With DFT-r2SCAN, we obtain for CaLaPdZn2 (No. 44) (biaxially strained by +1.2% in the (100) plane) a density of states within about 0.2 eV of the Fermi level of 0.662 states/eV per atom, an energy relative to the unstrained cell of 2.065 meV/atom and a mean in-plane stress, positive in tension of 1.151 GPa.